Simulation summary

Crystal & Space group & Method & Remark & Mixing enthalpy with respect to C2/m Ge2SnF8 and C2/m Ge2SnCl8 [meV per atom] \\
\hline
Ge2SnCl7F & Cm & hybrid DFT (HSE06) & doubtful: it includes the strain energy of another functional's geometry & 10.47 \\
Ge2SnCl4F4 & C2/m, #12 & vdW-DF3-opt1 & doubtful: it includes the strain energy of another functional's geometry & 11.75 \\